Calculated properties

PBE predicts that NaInSTe [Pmm2] (in the NaBiSTe lattice) has a mean nearest-neighbor separation of 2.858 Å and a mean first-shell distance ⟨R⟩ for the In site of 3.009 Å.

rev-vdW-DF2 predicts that W2SeTe3 [P3m1] (-2.4% (0001) biaxial strain, out-of-plane dimension fixed) has a mean nearest-neighbor separation of 2.667 Å, a shortest center-to-vertex distance in the Se coordination polyhedron of 2.554 Å and a first-shell Se bond distance (max.) of 2.554 Å.

PBE+D3(BJ) predicts that copper indium oxide (CuInO2) [P4mm] (in the CuGaO2 lattice) has a mean nearest-neighbor separation of 2.062 Å and an average distance from the In site to its 4 nearest neighbors of 2.307 Å.

r2SCAN predicts that MoPAs [Cm] (uniaxial ε_[100] = +2.4%, ε⊥ = 0) has a mean nearest-neighbor separation of 2.481 Å, a shortest center-to-vertex distance in the Mo coordination polyhedron of 2.490 Å and a first-shell Mo bond distance (max.) of 3.247 Å.

PBEsol predicts that a sheet of Pd5AlI2 (+1.5% uniaxial strain in its plane, at right angles to a shortest lattice vector) has a mean nearest-neighbor separation of 2.664 Å, a thickness d from the bottommost to the topmost atom of 7.103 Å, a shortest center-to-vertex distance in the Pd coordination polyhedron of 2.648 Å, a first-shell Pd bond distance (max.) of 2.860 Å and an in-plane transverse strain of -0.285 %.

PBE gives MnFe2CoNi8 [C2/m] (uniaxial ε_[100] = +2%, ε⊥ = 0) a mean nearest-neighbor separation of 2.495 Å, a shortest center-to-vertex distance in the Mn coordination polyhedron of 2.501 Å and a first-shell Mn bond distance (max.) of 2.551 Å.

PBE predicts that hafnium(IV) carbide (HfC) [P63/mmc] (in the HfN lattice) has a mean nearest-neighbor separation of 2.303 Å and an average distance from the C site to its 6 nearest neighbors of 2.303 Å.

PBE gives NbMo [Cmmm] (shear strain of +3.6% between the [010] and [001] directions) a mean nearest-neighbor separation of 2.781 Å, a shortest center-to-vertex distance in the Nb coordination polyhedron of 2.781 Å and a first-shell Nb bond distance (max.) of 2.811 Å.

PBEsol gives MgCdF4 [Cmmm] (+1% (001) biaxial strain, out-of-plane dimension fixed) a mean nearest-neighbor separation of 2.050 Å, a shortest center-to-vertex distance in the Cd coordination polyhedron of 2.228 Å and a first-shell Cd bond distance (max.) of 2.255 Å.

r2SCAN gives MgZn3O4 [Amm2] (uniaxial ε_[010] = -2.4%, ε⊥ = 0) a mean nearest-neighbor separation of 1.952 Å, a shortest center-to-vertex distance in the O coordination polyhedron of 1.944 Å and a first-shell O bond distance (max.) of 1.969 Å.

PBEsol gives Ga2PSb [R3m] (in the In2PSb lattice) a mean nearest-neighbor separation of 2.586 Å and an average distance from the Ga site to its 4 nearest neighbors of 2.685 Å.

PBEsol predicts that indium pyrosilicate (In2Si2O7) [C2/m] (+2% (001) biaxial strain, out-of-plane dimension fixed) has a mean nearest-neighbor separation of 1.739 Å, a shortest center-to-vertex distance in the In coordination polyhedron of 2.159 Å and a first-shell In bond distance (max.) of 2.289 Å.

r²SCAN+D3(BJ) gives Al4Se3S [P3m1] (+2.4% biaxial strain in the (0001) plane, other dimensions held) a mean nearest-neighbor separation of 2.435 Å, a shortest center-to-vertex distance in the Al coordination polyhedron of 2.374 Å and a first-shell Al bond distance (max.) of 2.574 Å.

PBE predicts that TiTa2NbO8 [C2/m] (on the lattice of TiV2NbO8) has a mean nearest-neighbor separation of 1.961 Å and an average distance from the Ta site to its 6 nearest neighbors of 1.993 Å.

PBE+D3(BJ) predicts that HfSeTe [P-6m2] (in the MoSeTe lattice) has a mean nearest-neighbor separation of 2.740 Å and an average distance from the Hf site to its 6 nearest neighbors of 2.740 Å.

PBE predicts that GeSi2N4 [Cc] (+1% biaxial strain in the (010) plane, other dimensions held) has a mean nearest-neighbor separation of 1.779 Å, a shortest center-to-vertex distance in the Ge coordination polyhedron of 1.854 Å and a first-shell Ge bond distance (max.) of 1.882 Å.

r2SCAN predicts that ThAl2 [P6/mmm] (uniaxial ε_[0001] = +2.4%, ε⊥ = 0) has a mean nearest-neighbor separation of 2.803 Å, a shortest center-to-vertex distance in the Al coordination polyhedron of 2.542 Å and a first-shell Al bond distance (max.) of 2.542 Å.

PBE predicts that a sheet of InSbSeTe2 has a mean nearest-neighbor separation of 2.949 Å, a thickness d from the bottommost to the topmost atom of 6.833 Å, an a of 4.223 Å and an average distance from the In site to its 6 nearest neighbors of 2.949 Å.

PBE+D3(BJ) predicts that Mo2S3Te [Imm2] (uniaxial ε_[100] = +1.6%, ε⊥ = 0) has a mean nearest-neighbor separation of 2.449 Å, a shortest center-to-vertex distance in the S coordination polyhedron of 2.384 Å and a first-shell S bond distance (max.) of 2.428 Å.

PBEsol gives InAlN2 [Pmn21] (in the GaAlN2 lattice) a mean nearest-neighbor separation of 1.851 Å and an average distance from the In site to its 4 nearest neighbors of 2.039 Å.

PBEsol gives wurtzite indium monoantimonide [P63mc] (-1.5% (0001) biaxial strain, out-of-plane dimension fixed) a mean nearest-neighbor separation of 2.791 Å, a shortest center-to-vertex distance in the In coordination polyhedron of 2.791 Å and a first-shell In bond distance (max.) of 2.810 Å.

PBE predicts that Cd5SSe2Te2 [R3m] (-4.5% biaxial strain in the (0001) plane, other dimensions held) has a mean nearest-neighbor separation of 2.613 Å, a shortest center-to-vertex distance in the Se coordination polyhedron of 2.603 Å and a first-shell Se bond distance (max.) of 2.627 Å.

r2SCAN gives PdNiGe2 [Pmn21] (+2.25% (001) biaxial strain, out-of-plane dimension fixed) a mean nearest-neighbor separation of 2.439 Å, a shortest center-to-vertex distance in the Pd coordination polyhedron of 2.427 Å and a first-shell Pd bond distance (max.) of 2.966 Å.

PBE gives hcp Li [P63/mmc] (+2% uniaxial strain along [11-20], other dimensions held) a mean nearest-neighbor separation of 3.044 Å, a shortest center-to-vertex distance in the Li coordination polyhedron of 3.044 Å and a first-shell Li bond distance (max.) of 3.100 Å.